Calculations on Al_N in wurtzite aluminum nitride (net magnetization 3 μB (q = +1), 2 μB (q = 0)) with HISS (remark: such values missed their lab check) yield an emission FWHM at 0 K for hole capture in charge state 0 of 0.50 eV.
Calculations on interstitial C in 3C-SiC [F-43m] (net spin 1 μB at charge +1 and 2 μB at charge 0) with HISS (remark: a lower electronic state was found; the spin is unsure; such values missed their lab check) yield an emission FWHM at 0 K for hole capture in charge state 0 of 0.49 eV.
With r²SCAN, we obtain for Cr_La in hexagonal lanthana [#164] (total magnetization (μB): 4 for q = -1, 5 for q = -2, metastable minimum for q = -1) (remark: one charge is never the lowest (negative U); the spin is unsure; the host also self-traps holes; such values missed their lab check) an emission FWHM at 0 K for hole capture in charge state -2 of 0.48 eV.
Calculations on Re_Al in alpha-aluminum oxide (net magnetization 1 μB (q = -3), 0 μB (q = -4)) with DD-r2SCAN (remark: one charge is never the lowest (negative U); an unsure charge correction; such values missed their lab check) yield an emission FWHM at 0 K for hole capture in charge state -4 of 0.53 eV.
With DD-r2SCAN, we obtain for Os_Ti in rutile titania (net magnetization 2 μB (q = +2), 3 μB (q = +1)) (remark: depends on the cell's size; such values missed their lab check) a free-to-bound emission linewidth at 0 K (electron capture in charge state +2) of 0.53 eV.
Calculations on Ti on Ga's site in zinc-blende GaP [F-43m] (net spin 0 μB at charge +1 and 1 μB at charge 0) with DD-r2SCAN (remark: such values missed their lab check) yield a free-to-bound emission linewidth at 0 K (electron capture in charge state +1) of 0.16 eV and an emission FWHM at 0 K for hole capture in charge state 0 of 0.16 eV.
Calculations on Sn_Si-C_i in diamond cubic silicon (net magnetization 1 μB (q = +1), 0 μB (q = 0)) with HSE (remark: such values missed their lab check) yield a free-to-bound emission linewidth at 0 K (electron capture in charge state +1) of 0.13 eV and an emission FWHM at 0 K for hole capture in charge state 0 of 0.13 eV.
Calculations on Ca_Hf-F_i in monoclinic hafnia [#14] (total magnetization (μB): 1 for q = -2, 0 for q = -3, metastable minimum for q = -3) with HISS (remark: one charge is never the lowest (negative U); the host also self-traps holes; such values missed their lab check) yield an emission FWHM at 0 K for hole capture in charge state -3 of 0.57 eV.